{"formula": "potassium sulfhydrate (KHS)", "sg": "P21/m", "case": "(010) surface, thickness t = 12.2 Å", "xc": "HSE06", "electron affinity χ [eV]": 1.4}
{"formula": "HfSn3O8", "sg": "Pmmm", "case": "Pd(Sn) center (site 2 of 3), 1 of 6 replaced", "xc": "PBEsol", "calculated widest band gap in the vicinity of the Fermi level [eV]": 0.792, "calculated E_gap (HOMO-LUMO) [eV]": 0.792}
{"formula": "VPtNi", "sg": "Pmmm", "case": "neutral V vacancy (next to 2 Ni, 8 Pt and 2 V), 36-atom cell", "xc": "r²SCAN", "DOS near E_F (about ±0.4 eV) [states/eV per atom]": 0.841}
{"formula": "zinc telluride (ZnTe)", "case": "(110) surface, thickness t = 19.7 Å", "lab value": "bulk ZnTe (zincblende, F-43m): band gap 2.28 eV (300 K)", "xc": "HSE06@PBE", "calculated lowest direct band-gap energy E_dir [eV]": 2.193}
{"formula": "Al4As2S3", "sg": "P-6m2", "xc": "PET-OMAD-S (machine-learned potential)", "formation energy per atom [eV per atom]": -0.5}
{"formula": "Zr5Be", "sg": "R32", "xc": "PET-OMAD-S (machine-learned potential)", "V/N [A^3/atom]": 20}
{"formula": "In3AlGa2P3As3", "sg": "Cm", "case": "(010) surface, thickness t = 18.3 Å", "xc": "HSE06@PBE", "electron affinity χ [eV]": 3.8}
{"formula": "cuprite-type disilver oxide", "sg": "Pn-3m", "lab value": "a = 4.74 Å (C3 (cuprite type), diffraction)", "xc": "LDA", "lattice parameter a [Å]": 4.637}
{"formula": "calcium molybdenum oxide (CaMoO4)", "case": "(001) slab, ≈8-Å-thick layer", "xc": "PBE", "ionization potential [eV]": 7.5}
{"formula": "Nb", "sg": "Im-3m", "case": "(111) surface, 5.6 Å film", "lab value": "Nb (Im-3m): mean surface energy 2.1 J/m² (high temperature, near melting point)", "xc": "PBE", "remark": "doubtful: it includes the strain energy of another functional's geometry", "surface energy σ [J/m^2]": 2.4}
{"formula": "In3Al2P3As2", "sg": "R3m", "case": "(11-20) surface, 6.2 Å film", "xc": "WC", "ionization potential [eV]": 5.2}
{"formula": "NiAs-type nickel bismuthide", "sg": "P63/mmc", "case": "(11-20) surface, thickness t = 8.2 Å", "xc": "r²SCAN", "electron work function [eV]": 4.4}
{"formula": "potassium chloroaurate (KAuCl4)", "sg": "I4/mcm", "case": "(100) surface, thickness t = 10.6 Å", "xc": "LDA", "electron affinity χ [eV]": 5.7}
{"formula": "TaN", "sg": "P-62m", "case": "(10-10) surface, 7.5 Å film", "xc": "PBEsol", "⟨d_NN⟩ [Å]": 2.078, "height difference between the highest and lowest nuclei in the film [Å]": 5.595, "minimum distance between any two atoms [Å]": 2.045}
{"formula": "In2AsSb", "sg": "P3m1", "case": "(11-20) surface, thickness t = 4.5 Å", "xc": "PBE", "ionization potential [eV]": 5.1}
{"formula": "Co2NiSi6", "sg": "P-3m1", "case": "(11-20) surface, thickness t = 3.8 Å", "xc": "PBE", "surface energy σ [J/m^2]": 1.5}